| Formula | Case | Functional | Remark | Initial-state chemical shift of the O 1s binding energy from its mean in the defect-free film [eV] | Initial-state ΔBE(O 1s) vs. the same atom without the defect [eV] |
|---|---|---|---|---|---|
| InGaZnO4 in a low-density amorphous state at 5.53 g/cm³ | O atom (bonded to 2 In, 1 Ga and 1 Zn; 3.04 Å from the defect) at an O vacancy (charge +2; the missing O was bonded to 2 In, 1 Ga and 1 Zn; nearest metals Ga at 2.0 Å, Zn at 2.0 Å, In at 2.2 Å, In at 2.7 Å and In at 2.8 Å) | r2SCAN meta-GGA | not checked against measurements; a learned potential made the glass; without the cell's charged background, about 0.2 eV higher per unit of positive charge; with the core hole its sign may differ | -0.20 | 0.52 |